Computed values

r2SCAN meta-GGA run on CsN4O2Pa3 [P-3m1] finished: bulk modulus = 128 GPa
r2SCAN meta-GGA run on C41Si39(010) surface [Pm] finished: surface energy = 2.74 J/m2
r2SCAN meta-GGA run on Al7GdNb8O32 [Pm] finished: energy of formation = -3.08 eV/atom
the study of adsorption in HSE06 (starting from r²SCAN's structures) run on NiAg6Al2 [I4/mmm], (001) surface finished: adsorption energy of O by HSE06 = 1.25 eV
r2SCAN meta-GGA run on Al3Ti(0001) surface [R-3m] finished: surface energy = 1.07 J/m2
r2SCAN meta-GGA run on Al2Ge2Sr(01-11) surface [P-3m1] finished: surface energy = 0.58 J/m2
r2SCAN meta-GGA run on Ag2Ba2Te3 [C2/m] finished: calculated least direct gap = 1.71 eV
r2SCAN meta-GGA run on pyrochlore Ge2O7Y2 finished: net moment = 0.00 μB/atom
r²SCAN+rVV10 run on KSbTe2 [Fd-3m] finished: volume = 34.8 Å³/atom
r2SCAN meta-GGA run on AuCl4H2K5O12Pt2S4 [P1] finished: density = 3.65 g/cm³, energy above competing phases = 91 meV/atom, cohesive energy = 3.92 eV/atom
DFT (PBEsol) run on Pt4YZn [F-43m] finished: density = 14.98 g/cm³, energy above competing phases = 111 meV/atom, states at Fermi level = 0.36 per eV per atom
r2SCAN meta-GGA run on Au5B2Pt10 [P31m] finished: volume = 15.1 Å³/atom
r²SCAN+rVV10 run on CaFe4(AsO4)2(SO4)4 [Fddd] finished: density = 3.68 g/cm³, energy above competing phases = 81 meV/atom, cohesive energy = 4.71 eV/atom
r²SCAN+rVV10 run on Cd3GaLi4 [P-4m2] finished: elongation of the equilibrium shape = 1.03, flatness of the equilibrium shape = 1, mean surface energy of the equilibrium shape = 0.85 J/m², formation energy of a 5 nm particle = -0.157 eV per atom, sphericity of the equilibrium shape = 0.93
r2SCAN meta-GGA run on GeMg3N [Pm-3m] finished: calculated band gap = 0.00 eV
HSE06 hybrid DFT run on Gd2O6Se [C2/c] finished: calculated band gap = 5.06 eV
r²SCAN+rVV10 run on N3TaTi [C2/m] finished: energy of formation = -1.35 eV/atom
r2SCAN meta-GGA run on Ni16SbSn16Zr15 [I-43m] finished: bulk modulus = 130 GPa
r2SCAN meta-GGA run on Ti2Ru4SnGe [I41/amd], (102) surface finished: surface energy = 2.29 J/m2
r2SCAN meta-GGA run on PbPdSn(311) surface [Cmce] finished: work function = 4.14 eV
r²SCAN+rVV10 run on Ba2InScSe5 [Cmc2_1] finished: volume = 28.8 Å³/atom
r2SCAN meta-GGA run on KCr22S36 [P-1] finished: energy of formation = -0.98 eV/atom
r²SCAN+rVV10 run on AsCd2I3K2 [P-4m2] finished: density = 4.34 g/cm³, cohesive energy = 2.48 eV/atom
r2SCAN meta-GGA run on Co4Cr4GaO16Sc3(001) surface [P2] finished: ionization energy = 4.54 eV
r2SCAN meta-GGA run on LiTcP [P4/nmm] finished: energy of formation = -0.57 eV/atom
HSE06 hybrid DFT run on H2MgO2Sr2 [I4/mmm] finished: net moment = 0.00 μB/atom
r²SCAN+U run on Cu2Mo2O8Sr [P-1], non-spin-polarized finished: calculated least direct gap = 1.31 eV
r²SCAN+U run on CdF8Ni3 [R-3] (remark: the magnetic order is undecided) finished: largest atomic moment = 1.75 μB, magnetisation = 0.18 T, lead of parallel spins over the best other order = -9 meV per magnetic atom
r2SCAN meta-GGA run on Zr4Co2As5 [P-3m1] finished: density = 6.91 g/cm³, energy above competing phases = 105 meV/atom, cohesive energy = 5.14 eV/atom, states at Fermi level = 0.46 per eV per atom
r2SCAN meta-GGA run on AlLi8 [I4/mmm] finished: density = 0.80 g/cm³, energy above competing phases = 27 meV/atom, cohesive energy = 1.83 eV/atom, states at Fermi level = 0.44 per eV per atom
HSE06, as a correction to r²SCAN+rVV10 run on H2O4Pb3(101) surface [P-42_1c], against: GaAs finished: ionisation energy by HSE06 = 5.23 eV, electron affinity by HSE06 = 1.57 eV
r2SCAN meta-GGA run on N20TaTi8W11 [P4mm] finished: energy of formation = -1.08 eV/atom